Computed values

With r2SCAN+rVV10, we obtain for the reaction B-O-H* + Hf(NMe2)4 → B-O-Hf(NMe2)3* + HNMe2 (next cycle's ligand exchange; following O-H* + BCl3 → O-BCl2* + HCl and then O-BCl2* + H2O → O-BCl(OH)* + HCl and then O-BCl(OH)* + H2O → O-B(OH)2* + HCl; the grafted B is bonded to one O of the surface) on α-cristobalite SiO2(101) with 4.9 single Si-OH groups per nm² (in-plane supercell area 1.63 nm²) a Bader charge of the reacting O atom at the transition state of -1.46 e, a Bader charge of the reacting H atom at the transition state of 0.55 e, a Bader charge of the reacting Hf atom at the transition state of 2.47 e and a Bader charge of the reacting N atom at the transition state of -1.26 e.